Computed values

Task: estimate the RPBE//rev-vdW-DF2 result for the reaction hfac* + O* → CF3C(O)CC(CF3)O* + OH* on Ir(100) (hfac: hexafluoroacetylacetonate) (remark: not checked against measurements).
Answer: ΔE_rxn (species adsorbed separately) -0.11 eV